ruthenium at the Σ5 (001) twist grain boundary in face-centered cubic copper, most stable site, one solute atom per 0.64 nm² | r²SCAN | shortest Ru-Cu distance from the solute: 2.62 Å | Bader charge of the Ru solute: -0.13 e | Hirshfeld magnetic moment of the Ru solute: 1.02 μB | Voronoi volume of the Ru solute: 13.3 Å³